{"formula": "trigonal Al2TaTi3N2", "sg": "P3m1", "case": "neutral Ta antisite on the Ti site (site 2 of 3), 32-atom cell", "xc": "DFT (r2SCAN)", "mean outward shift of the defect site's first shell of neighbours [Å]": 0.024, "largest shift of a host atom [Å]": 0.029}
{"formula": "monoclinic AlPS4", "sg": "C2/m", "case": "2D slab, 2 layers", "xc": "rVV10", "hole mass (harmonic mean over directions) [m_e]": 1.082}
{"formula": "In6PAs3Sb2", "sg": "P-4m2", "xc": "MS1", "computed gap between filled and empty levels [eV]": 0.000}
{"formula": "In3GaSe3S", "case": "neutral Se vacancy (site 3 of 3) in a sheet, 32-atom cell", "xc": "hybrid DFT (HSE06)", "height between the outermost atoms [Å]": 5.345, "mean outward shift of the defect site's first shell of neighbours [Å]": -0.282, "largest shift of a host atom [Å]": 0.366}
{"formula": "Li2TlAsSeS3", "sg": "Cm", "xc": "hybrid DFT (HSE06)", "hole mass (harmonic mean over directions) [m_e]": 0.495, "energy of mixing from Li2TlAsS4 and Li2TlAsSe4 in the I-42m structure [meV/atom]": 1.986}
{"formula": "hexagonal Zr2BTe", "sg": "P63/mmc", "case": "(11-20) face, 7.2 Å film", "xc": "DFT (PBEsol)", "mean distance to the nearest neighbour [Å]": 2.429, "distance between the film's outermost nuclei [Å]": 6.132, "shortest distance between two atoms [Å]": 2.278}
{"formula": "WIr3", "sg": "Pm-3m", "case": "(111) surface, 8.9 Å film", "xc": "DFT (r2SCAN)", "work function [eV]": 5.39}
{"formula": "trigonal ordered Mg0.125Zn0.875S", "sg": "P3m1", "xc": "HSEsol", "computed widest gap near the Fermi level [eV]": 3.393, "computed gap between filled and empty levels [eV]": 3.393}
{"formula": "Mo2V2S3Se5", "sg": "Pm", "case": "Bi substituting for V (site 2 of 2), 1 in 4", "xc": "r2SCAN+D3(BJ)-ATM", "substitution energy [eV]": 4.88}
{"formula": "tetragonal PdSrSb", "sg": "I41md", "case": "(100) face, 9.0 Å film", "xc": "hybrid DFT (HSE06)", "work function [eV]": 3.64}
{"formula": "luzonite (Cu3AsS4)", "case": "substitutional Mn on the As site, 1 in 5", "xc": "PBEsol+DMFT", "largest lasting moment of a d shell in the paramagnet [μB]": 3.730, "largest instantaneous moment of a d shell [μB]": 3.903}
{"formula": "trigonal In2Ag3Au", "sg": "P3m1", "case": "substitutional Hg on the Ag site (site 4 of 6), 1 in 24", "xc": "DFT (r2SCAN)", "substitution energy [eV]": 0.07}